We ran PET-OMat-S+D3(BJ) (machine-learned potential) on the scandium gallium aluminum nitride Sc2GaAlN4 [C2/m] (remark: without LO-TO splitting) and found that its highest-frequency Γ mode without LO–TO splitting is 663 cm^-1. We ran rSCAN on ZrHfN2 [Pmmn] and found that its N(E) within ~0.2 eV of EF is 0.296 states/eV per atom.